Relaxed structures from a DFT study of these cases:
- an O vacancy with added 2 H near the interface of Al2O3 on GaN(0001)
- an O vacancy near the interface of Al2O3 on GaN(0001)

They can include metastable forms and reference structures, such as a clean host or a free molecule. Learned potentials proposed many of the starting structures, and made any amorphous part.

A periodic cell (Al52Ga75H6N75O78, charge +4), relaxed in r2SCAN:
286
Lattice="11.4785 0 0 -0.4415 11.47 0 -0.3313 -0.3754 23.6772" pbc="T T T"
N 3.423 0.881 0
N 7.85 5.494 0.044
N 8.734 2.452 0.132
N 2.52 4.003 0.112
N 10.946 4.783 0.146
N 0.794 10.081 0.06
N 6.537 0.166 0.246
N 0.335 1.683 0.21
N 4.742 6.261 0.173
N 6.953 8.545 0.159
N 3.894 9.35 0.196
N 1.677 7.056 0.272
N 10.037 7.826 0.315
N 9.151 10.879 0.312
Ga 5.163 1.479 0.694
Ga 2.154 2.19 0.729
Ga 7.354 3.735 0.695
Ga 10.473 3.002 0.786
Ga 4.31 4.466 0.774
Ga 1.216 5.242 0.828
Ga 9.567 5.997 0.824
Ga 6.548 6.744 0.788
Ga 3.473 7.561 0.841
Ga 5.663 9.822 0.835
Ga 2.544 10.62 0.769
Ga 10.965 11.335 0.819
Ga 8.298 0.727 0.873
Ga 0.337 8.349 0.857
Ga 8.676 9.075 0.909
N 5.196 1.443 2.682
N 2.121 2.202 2.696
N 10.514 2.973 2.738
N 7.405 3.732 2.696
N 4.316 4.492 2.735
N 2.551 10.619 2.729
N 8.299 0.691 2.8
N 1.235 5.264 2.769
N 9.619 6.013 2.775
N 6.537 6.784 2.75
N 3.445 7.559 2.778
N 0.361 8.327 2.792
N 8.73 9.085 2.83
N 5.656 9.851 2.775
N 10.965 11.373 2.76
Ga 3.442 0.935 3.348
Ga 5.65 3.216 3.341
Ga 6.518 0.182 3.37
Ga 0.362 1.697 3.369
Ga 8.741 2.486 3.374
Ga 2.557 3.978 3.372
Ga 10.951 4.748 3.399
Ga 7.85 5.501 3.376
Ga 4.773 6.273 3.374
Ga 1.681 7.043 3.41
Ga 10.067 7.8 3.405
Ga 6.965 8.565 3.414
Ga 3.88 9.354 3.381
Ga 0.805 10.109 3.412
Ga 9.193 10.879 3.403
N 6.541 0.179 5.329
N 3.442 0.937 5.316
N 0.367 1.695 5.337
N 8.77 2.475 5.341
N 5.662 3.228 5.314
N 2.559 3.989 5.344
N 7.874 5.522 5.343
N 4.78 6.292 5.344
N 3.888 9.356 5.344
N 10.968 4.752 5.365
N 1.685 7.043 5.371
N 10.085 7.805 5.368
N 6.991 8.584 5.369
N 0.804 10.102 5.364
N 9.212 10.872 5.359
Ga 8.321 0.68 5.934
Ga 5.205 1.445 5.93
Ga 7.432 3.736 5.936
Ga 4.332 4.501 5.928
Ga 5.66 9.865 5.946
Ga -0.063 -0.084 5.988
Ga 2.124 2.204 5.965
Ga 10.539 2.97 5.983
Ga 1.246 5.264 5.995
Ga 9.643 6.023 5.977
Ga 6.553 6.797 5.956
Ga 3.45 7.57 5.955
Ga 0.366 8.322 5.993
Ga 8.77 9.089 5.978
Ga 2.563 10.63 5.966
N 8.346 0.671 7.894
N 5.204 1.447 7.896
N 2.127 2.211 7.945
N 7.452 3.739 7.904
N 4.336 4.517 7.904
N 6.573 6.817 7.937
N 3.453 7.583 7.934
N 5.673 9.875 7.915
N 2.558 10.634 7.933
N -0.037 -0.092 7.962
N 10.569 2.972 7.974
N 1.253 5.271 8.002
N 9.66 6.02 7.958
N 0.378 8.313 7.969
N 8.799 9.087 7.957
Ga 5.672 3.231 8.449
Ga 6.57 0.204 8.48
Ga 3.443 0.938 8.547
Ga 8.783 2.448 8.496
Ga 2.588 3.978 8.542
Ga 7.892 5.521 8.519
Ga 4.789 6.308 8.468
Ga 7.017 8.626 8.509
Ga 3.897 9.384 8.51
Ga 0.391 1.669 8.615
Ga 10.961 4.759 8.612
Ga 1.704 7.066 8.58
Ga 10.105 7.792 8.599
Ga 0.818 10.084 8.607
Ga 9.234 10.886 8.56
N 6.574 0.254 10.431
N 8.796 2.456 10.443
N 5.682 3.248 10.41
N 3.429 0.948 10.534
N 7.866 5.531 10.516
N 4.81 6.335 10.453
N 7.026 8.67 10.517
N 3.902 9.413 10.475
N 9.264 10.897 10.525
N 0.399 1.639 10.644
N 2.626 3.979 10.552
N 1.749 7.05 10.623
N 10.116 7.759 10.586
N 0.834 10.016 10.598
N 10.964 4.767 10.695
Ga 6.573 6.869 10.926
Ga 5.217 1.484 10.99
Ga 7.457 3.708 10.963
Ga 4.421 4.541 10.966
Ga 3.531 7.635 11.035
Ga 5.67 9.975 11.001
Ga 8.341 0.681 11.147
Ga 10.516 2.914 11.101
Ga 1.309 5.256 11.08
Ga 8.837 9.132 11.087
Ga 2.149 2.213 11.23
Ga 2.558 10.632 11.175
Ga 9.568 6.038 11.296
Ga 0.38 8.245 11.295
Ga -0.469 11.285 11.282
H 8.359 0.676 12.687
O 7.36 3.337 12.806
O 5.027 1.646 12.894
O 4.738 4.579 12.899
O 6.52 7.295 12.93
O 3.99 7.726 12.909
O 9.089 9.017 12.941
O 5.402 10.227 12.859
O 1.829 2.519 13.141
O 10.393 2.949 13.053
O 1.582 5.1 13.075
O 8.92 6.159 13.136
O -0.203 10.763 13.105
O 2.607 10.93 13.069
H 6.255 6.437 13.309
O 0.284 7.863 13.271
H 3.256 7.914 13.514
Al 4.687 -0.024 13.639
Al 5.743 3.152 13.56
Al 0.427 3.644 13.74
Al 8.75 2.872 13.824
Al 3.298 5.04 13.829
Al 8.26 7.727 13.752
Al 5.352 8.727 13.784
Al 10.639 9.284 14.057
Al 0.876 6.484 14.27
Al 1.181 11.193 14.3
O 11.063 5.135 14.531
O 8.598 1.363 14.767
Al 2.517 2.406 14.798
O 2.765 6.411 14.775
Al 9.315 5.704 14.883
O 6.967 8.626 14.892
O 3.702 3.756 15.026
O 5.52 0.384 15.102
O 8.775 4.039 15.104
O 9.593 7.614 15.098
O 4.306 9.168 15.058
O 3.024 0.79 15.224
O 0.439 0.877 15.195
O 6.413 2.983 15.203
O 0.75 9.715 15.245
O 9.487 10.297 15.204
Al 10.141 0.564 15.341
O 1.076 3.315 15.448
Al 6.986 1.174 15.644
O 7.305 5.995 15.679
Al 8.027 9.73 15.961
O 0.763 6.399 16.203
Al 7.32 4.22 16.283
Al -0.111 4.85 16.389
Al 6.734 7.482 16.387
Al 4.479 0.81 16.546
Al 2.465 6.546 16.525
O 7.252 11.124 16.589
Al 4.046 9.129 16.732
Al 0.485 1.951 16.778
Al 4.258 3.974 16.773
O 9.816 5.753 16.786
O 10.232 1.431 16.857
O 2.503 8.239 16.929
Al 0.997 9.27 16.922
Al 9.71 7.541 17.027
O 8.084 8.363 17.113
O 6.119 1.453 17.24
O 3.743 2.361 17.244
O 5.282 7.891 17.317
O 5.837 4.501 17.381
O 3.144 5.225 17.421
O 10.823 8.863 17.42
O 3.949 10.733 17.475
O -0.098 3.544 17.566
O 8.451 3.829 17.709
Al 7.111 0.38 18.134
O 1.468 1.378 18.131
Al 9.491 2.468 18.073
O 1.536 9.915 18.519
Al 9.038 5.305 18.698
O 8.446 1.206 18.81
O 9.672 7.109 18.871
Al 3.297 2.328 19.005
Al 5.034 7.633 19.127
Al 10.282 9.369 19.093
Al 1.519 0.014 19.281
O 2.095 3.668 19.328
Al 5.853 4.615 19.256
O 1.582 6.627 19.314
O 8.665 10.117 19.317
O 5.875 10.767 19.258
O -0.651 11.057 19.306
Al 2.862 5.312 19.412
O 4.587 5.975 19.42
O 3.711 8.788 19.359
Al 4.054 10.64 19.404
O 10.528 2.19 19.519
Al 0.269 3.471 19.451
O 10.651 4.929 19.485
O 3.374 0.612 19.596
Al 1.887 8.437 19.628
Al 9.826 0.508 19.718
O 4.779 3.237 19.661
O 7.511 5.181 19.689
Al -0.267 6.644 19.826
O 6.503 8.079 19.889
Al 7.107 9.679 19.88
O 0.051 8.471 20.031
O 1.557 -0.275 21.167
O 6.713 2.071 21.347
O 0.519 3.626 21.332
O 2.987 5.153 21.306
O 3.926 10.593 21.317
O 9.296 0.612 21.436
O 2 8.625 21.439
O 5.775 4.76 21.5
O 3.378 2.288 21.56
Al 5.226 2.915 21.603
O 8.941 3.847 21.593
O 10.754 6.319 21.561
O 7.243 9.735 21.637
Al 3.144 0.457 21.731
Al 7.587 5.12 21.675
O 8.01 6.913 21.714
O 4.81 7.635 21.697
O 10.025 9.261 21.75
Al 0.456 9.594 21.812
Al 8.324 2.123 21.928
Al 2.211 3.643 21.917
Al 6.622 8.056 21.912
Al 10.581 4.515 21.951
Al 4.449 5.886 21.995
Al 3.624 8.979 22.03
Al 9.611 7.525 22.176
Al 8.754 10.467 22.18
H 6.248 -0.231 22.902
H -0.014 1.286 22.866
H 1.341 6.704 22.929
N 5.255 2.862 23.662

A periodic cell (Al52Ga75H6N75O78, charge +2), relaxed in r2SCAN:
286
Lattice="11.4785 0 0 -0.4415 11.47 0 -0.3313 -0.3754 23.6772" pbc="T T T"
N 7.856 5.506 0.027
N 0.798 10.097 0.028
N 8.736 2.466 0.107
N 2.519 4.015 0.09
N 10.951 4.794 0.129
N 6.957 8.56 0.142
N 6.538 0.178 0.233
N 0.336 1.694 0.195
N 4.747 6.277 0.159
N 1.681 7.068 0.248
N 3.903 9.371 0.192
N 10.044 7.839 0.273
N 9.158 10.894 0.281
Ga 5.162 1.493 0.683
Ga 2.157 2.2 0.714
Ga 7.352 3.746 0.68
Ga 10.471 3.012 0.774
Ga 4.313 4.476 0.755
Ga 1.221 5.251 0.814
Ga 9.569 6.013 0.803
Ga 6.553 6.758 0.775
Ga 3.477 7.577 0.825
Ga 0.34 8.364 0.829
Ga 5.67 9.835 0.834
Ga 2.544 10.636 0.755
Ga 10.967 11.343 0.804
Ga 8.299 0.737 0.854
Ga 8.682 9.088 0.883
N 5.182 1.442 2.671
N 2.111 2.202 2.681
N 10.497 2.972 2.724
N 7.392 3.732 2.679
N 4.305 4.492 2.715
N 1.223 5.264 2.749
N 6.526 6.789 2.734
N 2.538 10.622 2.713
N 10.951 11.373 2.744
N 8.283 0.692 2.78
N 9.605 6.018 2.752
N 3.433 7.563 2.758
N 0.348 8.332 2.764
N 8.716 9.09 2.806
N 5.645 9.855 2.767
Ga 5.636 3.216 3.337
Ga 6.503 0.183 3.375
Ga 3.429 0.934 3.351
Ga 0.35 1.698 3.361
Ga 8.722 2.484 3.373
Ga 2.546 3.977 3.365
Ga 10.936 4.75 3.386
Ga 7.835 5.501 3.366
Ga 4.759 6.273 3.364
Ga 1.667 7.045 3.394
Ga 10.054 7.804 3.39
Ga 6.95 8.569 3.414
Ga 3.866 9.357 3.378
Ga 0.794 10.11 3.407
Ga 9.174 10.883 3.399
N 6.508 0.168 5.33
N 3.419 0.922 5.316
N 0.342 1.686 5.322
N 8.732 2.459 5.333
N 5.636 3.213 5.302
N 2.536 3.975 5.327
N 10.938 4.742 5.342
N 7.84 5.51 5.325
N 4.753 6.282 5.321
N 1.655 7.033 5.34
N 10.054 7.801 5.344
N 3.862 9.348 5.33
N 6.954 8.583 5.364
N 0.782 10.095 5.353
N 9.174 10.872 5.351
Ga 7.398 3.725 5.949
Ga 4.31 4.491 5.929
Ga 3.42 7.56 5.948
Ga 11.384 -0.095 5.982
Ga 8.276 0.669 5.964
Ga 5.18 1.435 5.952
Ga 2.101 2.191 5.973
Ga 10.502 2.957 5.972
Ga 1.22 5.253 5.987
Ga 9.608 6.015 5.961
Ga 6.52 6.789 5.959
Ga 0.34 8.308 5.988
Ga 8.736 9.083 5.974
Ga 5.618 9.861 5.982
Ga 2.543 10.612 5.988
N -0.088 -0.113 7.941
N 8.269 0.651 7.929
N 5.166 1.432 7.91
N 2.096 2.181 7.945
N 10.51 2.944 7.941
N 7.404 3.717 7.911
N 4.311 4.496 7.884
N 9.607 6.003 7.921
N 6.529 6.805 7.923
N 3.405 7.557 7.891
N 0.339 8.291 7.945
N 8.75 9.076 7.936
N 2.534 10.597 7.949
N 1.215 5.245 7.965
N 5.605 9.866 7.951
Ga 8.735 2.43 8.529
Ga 5.625 3.211 8.499
Ga 2.564 3.966 8.534
Ga 7.844 5.504 8.524
Ga 4.73 6.301 8.484
Ga 6.966 8.617 8.515
Ga 6.49 0.189 8.582
Ga 3.418 0.903 8.58
Ga 0.338 1.653 8.595
Ga 10.911 4.736 8.577
Ga 1.678 7.042 8.6
Ga 10.059 7.774 8.572
Ga 3.838 9.304 8.603
Ga 0.777 10.064 8.595
Ga 9.182 10.869 8.563
N 4.753 6.327 10.41
N 8.742 2.425 10.478
N 5.63 3.217 10.452
N 2.611 3.962 10.514
N 7.815 5.509 10.513
N 10.047 7.74 10.539
N 6.969 8.662 10.498
N 9.194 10.874 10.515
N 6.449 0.239 10.568
N 3.39 0.889 10.556
N 0.33 1.618 10.592
N 10.883 4.728 10.58
N 1.684 7.005 10.571
N 3.821 9.272 10.561
N 0.779 10.002 10.564
Ga 6.5 6.856 10.883
Ga 7.403 3.686 11.013
Ga 4.398 4.562 11.012
Ga 1.235 5.208 11.02
Ga 2.1 2.189 11.139
Ga 10.48 2.909 11.118
Ga 8.773 9.103 11.073
Ga 5.565 9.903 11.07
Ga 8.27 0.649 11.186
Ga 5.089 1.521 11.198
Ga 9.537 6.006 11.248
Ga 0.334 8.214 11.214
Ga 2.522 10.552 11.188
Ga -0.525 11.263 11.247
Ga 3.454 7.461 11.455
H 8.344 0.601 12.723
O 7.359 3.309 12.856
O 5.044 4.902 12.852
O 1.211 5.008 12.893
O 6.522 7.23 12.887
O 9.018 8.969 12.92
O 5.279 9.964 12.926
O 4.605 2.14 13.038
O 1.828 2.39 12.978
O 10.443 2.994 13.081
O 8.998 6.111 13.136
H 6.232 6.318 13.13
O -0.279 10.721 13.056
O 2.53 10.79 13.081
O 0.167 7.852 13.154
Al 5.712 3.39 13.681
Al 8.236 7.652 13.728
Al 8.797 2.888 13.844
Al 0.584 3.521 13.772
Al 3.789 5.7 13.896
Al 0.794 6.388 13.929
Al 5.357 8.503 13.913
Al 10.576 9.237 14.018
Al 4.064 10.893 14.026
Al 1.102 11.158 14.23
Al 3.017 2.398 14.317
O 8.663 1.362 14.763
O -0.314 5.245 14.841
O 2.347 6.325 14.839
O 4.002 4.005 14.874
Al 9.33 5.71 14.914
O 4.901 6.878 14.886
O 6.957 8.598 14.871
O 5.592 0.446 14.964
O 3.164 0.741 15.119
O 0.446 0.807 15.126
O 8.891 4.018 15.149
O 9.601 7.625 15.097
O 4.224 9.378 15.06
O 6.521 3.009 15.238
O 0.705 9.662 15.194
O 9.454 10.27 15.172
Al 10.176 0.526 15.346
O 1.48 3.117 15.294
H 4.183 7.293 15.382
Al 7.042 1.187 15.575
O 7.408 5.961 15.573
Al 8.011 9.676 15.942
Al 7.406 4.223 16.287
Al 6.659 7.384 16.28
Al 4.551 0.893 16.468
Al 0.691 2.006 16.576
Al 2.23 6.532 16.615
O 7.265 11.096 16.552
Al 4.298 4.092 16.672
Al -0.249 5.075 16.651
O 10.377 1.446 16.815
Al 4.012 9.212 16.801
O 9.611 5.817 16.899
O 2.52 8.252 16.855
Al 0.939 9.224 16.876
O 0.56 6.561 16.975
O 3.844 2.453 17.146
Al 9.689 7.607 17.058
O 8.01 8.298 17.088
O 6.18 1.459 17.185
O 5.887 4.604 17.349
O 5.292 7.99 17.294
O 0.007 3.555 17.445
O 3.176 5.295 17.401
O 10.735 8.998 17.409
O 3.988 10.838 17.46
O 8.484 3.805 17.742
Al 9.589 2.468 17.987
Al 7.172 0.39 18.076
O 1.583 1.421 18.055
O 1.552 9.924 18.447
O 8.522 1.213 18.731
Al 9.032 5.351 18.688
Al 3.284 2.35 18.86
O 9.703 7.224 18.937
Al 5.064 7.684 19.079
Al 10.285 9.382 19.115
Al 1.553 0.039 19.207
Al 5.869 4.648 19.206
O 5.92 10.827 19.244
O 2.129 3.704 19.288
O 10.719 4.99 19.343
O 3.752 8.868 19.294
O 8.685 10.158 19.333
O -0.615 11.085 19.303
Al 0.317 3.51 19.37
Al 2.922 5.337 19.4
O 4.633 6.026 19.41
O 1.691 6.678 19.424
Al 4.109 10.722 19.388
O 10.587 2.231 19.472
O 3.407 0.663 19.58
O 4.777 3.281 19.619
Al 1.941 8.489 19.615
Al 9.872 0.55 19.686
O 7.52 5.219 19.681
Al -0.195 6.687 19.771
O 6.51 8.124 19.889
Al 7.125 9.719 19.87
O 0.116 8.524 20.026
O 1.593 -0.248 21.126
O 6.727 2.113 21.316
O 0.54 3.675 21.282
O 3.034 5.149 21.296
O 3.972 10.638 21.304
O 9.32 0.651 21.406
O 2.053 8.686 21.426
O 5.791 4.783 21.496
O 10.766 6.322 21.505
O 3.405 2.313 21.571
Al 5.225 2.947 21.555
O 8.966 3.875 21.562
O 7.251 9.768 21.63
Al 3.164 0.492 21.697
Al 7.595 5.141 21.655
O 8.016 6.934 21.701
O 4.821 7.667 21.692
O 10.037 9.28 21.709
Al 0.486 9.623 21.767
Al 8.335 2.152 21.901
Al 2.229 3.659 21.89
Al 10.606 4.533 21.939
Al 6.633 8.084 21.89
Al 4.47 5.912 21.982
Al 3.66 9.027 22.03
Al 9.629 7.537 22.126
Al 8.774 10.496 22.144
H 6.244 -0.224 22.889
H -0.015 1.296 22.85
H 1.349 6.71 22.905
N 5.261 2.875 23.647
N 3.094 0.518 23.656

A periodic cell (Al52Ga75H6N75O78, charge +3, net moment 1 μB), relaxed in r2SCAN:
286
Lattice="11.4785 0 0 -0.4415 11.47 0 -0.3313 -0.3754 23.6772" pbc="T T T"
N 7.852 5.503 0.031
N 0.795 10.089 0.025
N 8.731 2.461 0.109
N 2.52 4.012 0.1
N 10.948 4.793 0.137
N 6.951 8.557 0.146
N 6.535 0.175 0.232
N 0.334 1.691 0.191
N 4.746 6.273 0.154
N 1.678 7.064 0.249
N 3.896 9.366 0.198
N 10.039 7.837 0.285
N 9.154 10.888 0.292
Ga 5.159 1.489 0.678
Ga 2.154 2.197 0.711
Ga 7.352 3.742 0.679
Ga 10.469 3.008 0.77
Ga 4.312 4.476 0.756
Ga 1.217 5.25 0.817
Ga 9.566 6.01 0.808
Ga 6.549 6.754 0.773
Ga 3.474 7.569 0.824
Ga 0.337 8.36 0.83
Ga 5.665 9.833 0.833
Ga 2.538 10.633 0.752
Ga 10.966 11.34 0.799
Ga 8.296 0.735 0.854
Ga 8.677 9.084 0.887
N 5.183 1.444 2.666
N 2.112 2.202 2.678
N 10.5 2.972 2.72
N 7.392 3.732 2.677
N 4.307 4.493 2.716
N 6.525 6.787 2.733
N 2.538 10.624 2.711
N 10.954 11.373 2.739
N 8.285 0.692 2.78
N 1.225 5.265 2.753
N 9.605 6.016 2.756
N 3.434 7.561 2.759
N 0.351 8.331 2.766
N 8.716 9.089 2.808
N 5.645 9.854 2.767
Ga 3.431 0.936 3.342
Ga 5.637 3.216 3.331
Ga 6.504 0.185 3.363
Ga 0.352 1.697 3.352
Ga 8.725 2.485 3.362
Ga 2.548 3.977 3.357
Ga 10.938 4.748 3.38
Ga 7.834 5.501 3.361
Ga 4.76 6.273 3.36
Ga 1.668 7.045 3.392
Ga 10.055 7.804 3.384
Ga 6.952 8.566 3.404
Ga 3.865 9.356 3.368
Ga 0.793 10.112 3.398
Ga 9.178 10.882 3.389
N 6.513 0.173 5.32
N 3.424 0.929 5.309
N 0.349 1.688 5.314
N 8.741 2.465 5.324
N 5.639 3.218 5.301
N 2.542 3.979 5.324
N 10.943 4.744 5.338
N 7.842 5.514 5.323
N 4.757 6.285 5.323
N 1.661 7.038 5.345
N 10.059 7.804 5.339
N 3.862 9.35 5.325
N 0.785 10.101 5.347
N 9.185 10.872 5.342
N 6.961 8.579 5.355
Ga 8.288 0.673 5.935
Ga 5.185 1.439 5.94
Ga 7.406 3.727 5.934
Ga 4.313 4.494 5.921
Ga 9.614 6.019 5.945
Ga 3.427 7.563 5.941
Ga 5.628 9.86 5.946
Ga 11.391 -0.088 5.974
Ga 2.104 2.196 5.958
Ga 10.512 2.957 5.96
Ga 1.224 5.254 5.973
Ga 6.524 6.791 5.951
Ga 0.341 8.317 5.972
Ga 8.742 9.085 5.96
Ga 2.544 10.622 5.966
N -0.072 -0.099 7.942
N 8.293 0.653 7.895
N 5.178 1.436 7.906
N 2.102 2.194 7.933
N 10.529 2.944 7.934
N 7.417 3.721 7.9
N 4.314 4.503 7.888
N 9.614 6.012 7.906
N 6.53 6.806 7.926
N 3.419 7.566 7.905
N 0.341 8.306 7.937
N 8.755 9.08 7.929
N 5.621 9.861 7.91
N 2.535 10.617 7.933
N 1.22 5.25 7.961
Ga 6.522 0.175 8.518
Ga 8.751 2.428 8.497
Ga 5.638 3.223 8.477
Ga 2.567 3.968 8.531
Ga 7.856 5.51 8.504
Ga 4.743 6.296 8.477
Ga 6.972 8.62 8.502
Ga 3.856 9.345 8.537
Ga 9.196 10.874 8.542
Ga 3.417 0.923 8.559
Ga 0.36 1.663 8.604
Ga 10.911 4.74 8.556
Ga 1.669 7.049 8.551
Ga 10.062 7.779 8.558
Ga 0.785 10.076 8.586
N 8.764 2.42 10.444
N 5.646 3.237 10.442
N 6.51 0.198 10.481
N 3.403 0.928 10.544
N 2.606 3.971 10.516
N 7.827 5.514 10.49
N 4.759 6.319 10.454
N 1.676 7.024 10.548
N 10.057 7.745 10.529
N 6.971 8.662 10.489
N 3.837 9.351 10.508
N 9.217 10.878 10.497
N 0.372 1.632 10.63
N 10.88 4.737 10.553
N 0.79 10.016 10.567
Ga 6.529 6.853 10.9
Ga 5.183 1.471 11.031
Ga 7.439 3.693 10.966
Ga 4.377 4.539 11.04
Ga 1.225 5.216 10.994
Ga 10.493 2.917 11.094
Ga 8.78 9.111 11.05
Ga 5.595 9.912 11.087
Ga 8.296 0.649 11.153
Ga 2.129 2.22 11.222
Ga 9.543 6.011 11.242
Ga 3.442 7.567 11.162
Ga 0.325 8.236 11.212
Ga 2.517 10.608 11.175
Ga -0.521 11.277 11.242
H 8.313 0.6 12.691
O 7.433 3.317 12.811
O 1.134 5.066 12.844
O 6.552 7.282 12.835
O 5.019 1.677 12.944
O 4.88 4.666 12.924
O 9.027 8.988 12.898
O 5.184 10.034 12.937
O 1.914 2.543 13.098
O 10.445 2.982 13.055
O 8.991 6.125 13.113
O -0.304 10.733 13.065
O 2.519 10.931 13.074
O 0.191 7.886 13.157
H 6.266 6.464 13.288
Al 5.815 3.183 13.571
Al 8.236 7.68 13.706
Al 4.569 0.031 13.756
Al 8.824 2.855 13.838
Al 0.496 3.638 13.772
Al 0.799 6.409 13.928
Al 5.308 8.571 13.962
Al 10.547 9.224 14.014
Al 3.989 5.593 14.22
Al 1.067 11.153 14.202
O 8.685 1.325 14.747
Al 2.754 2.565 14.681
O -0.338 5.23 14.783
O 2.408 6.316 14.764
O 5.039 6.9 14.814
O 6.919 8.665 14.845
H 3.137 9.01 14.804
Al 9.293 5.701 14.9
O 5.666 0.281 15.096
O 3.288 0.927 15.1
O 3.914 3.959 15.071
O 8.911 3.983 15.144
O 9.586 7.624 15.068
O 4.006 9.335 15.093
O 0.473 0.794 15.183
O 6.525 2.946 15.193
O 0.758 9.663 15.187
O 9.451 10.233 15.192
Al 10.173 0.484 15.372
O 1.252 3.21 15.412
O 7.43 5.918 15.529
Al 7.09 1.136 15.619
Al 7.985 9.647 15.979
Al 6.501 7.306 16.133
Al 7.413 4.19 16.273
Al 4.598 0.873 16.511
Al -0.244 5.01 16.603
Al 2.294 6.512 16.563
O 7.339 11.109 16.62
Al 0.578 1.972 16.68
Al 4.326 4.045 16.829
O 10.322 1.385 16.858
O 9.636 5.8 16.879
O 0.626 6.452 16.893
O 2.456 8.235 16.865
Al 0.908 9.22 16.886
Al 3.961 9.154 16.948
Al 9.618 7.585 17.046
O 7.934 8.217 17.036
O 6.214 1.474 17.212
O 3.83 2.408 17.227
O 5.273 7.969 17.298
O 5.923 4.587 17.375
O 3.2 5.295 17.434
O 10.711 8.953 17.392
O -0.122 3.517 17.51
O 3.982 10.827 17.484
O 8.477 3.801 17.74
Al 9.597 2.483 18.033
Al 7.194 0.406 18.128
O 1.542 1.406 18.087
O 1.531 9.919 18.447
Al 9.028 5.347 18.683
O 8.515 1.247 18.802
Al 3.27 2.341 18.937
O 9.683 7.213 18.927
Al 5.082 7.662 19.076
Al 10.257 9.354 19.106
Al 1.527 0.021 19.229
O 3.745 8.855 19.219
O 2.104 3.705 19.288
Al 5.885 4.648 19.261
O 8.662 10.145 19.312
O 5.913 10.832 19.265
O -0.635 11.054 19.301
Al 0.294 3.512 19.425
O 10.691 4.983 19.393
Al 2.904 5.341 19.409
O 4.632 6.017 19.433
O 1.664 6.668 19.426
Al 4.107 10.721 19.406
O 10.599 2.205 19.521
O 3.386 0.644 19.605
O 4.769 3.284 19.627
Al 1.92 8.474 19.605
Al 9.87 0.537 19.709
O 7.535 5.214 19.701
Al -0.216 6.68 19.788
O 6.506 8.119 19.905
Al 7.113 9.714 19.882
O 0.096 8.514 20.023
O 1.572 -0.257 21.134
O 6.719 2.103 21.32
O 0.537 3.68 21.308
O 3.026 5.146 21.3
O 3.96 10.615 21.301
O 9.315 0.635 21.424
O 2.049 8.682 21.408
O 5.793 4.777 21.488
O 10.761 6.329 21.525
O 3.391 2.31 21.558
Al 5.224 2.94 21.579
O 8.962 3.866 21.576
O 7.244 9.765 21.639
Al 3.15 0.481 21.696
Al 7.602 5.138 21.666
O 8.009 6.933 21.712
O 4.809 7.667 21.69
O 10.026 9.274 21.713
Al 0.472 9.611 21.765
Al 8.331 2.142 21.901
Al 2.225 3.661 21.907
Al 10.596 4.538 21.949
Al 6.625 8.081 21.897
Al 4.467 5.91 21.975
Al 3.647 9.015 22.042
Al 9.619 7.537 22.141
Al 8.766 10.486 22.159
H -0.017 1.293 22.847
H 6.246 -0.229 22.889
H 1.344 6.704 22.906
N 5.256 2.873 23.645
N 3.091 0.515 23.652
